Simulation summary

Formula & Space group & System & Functional & Result \\
\hline
copper monoxide (CuO) & P4$_2$/mmc & neutral copper-site vacancy (V$_\text{Cu}$), 32-atom host supercell, O-rich regime & SevenNet-0 (machine-learned potential) & formation energy E$_f$ 0.14 eV \\
ZnSnO3 & R3c & Ta substituting for Sn, 1 in 8 & GGA-PBE & cell parameter a 5.361 Å; cell length c 14.29 Å; average distance from the impurity site to the 6 nearest atoms 2.025 Å; relative change in volume per atom 0.930 % \\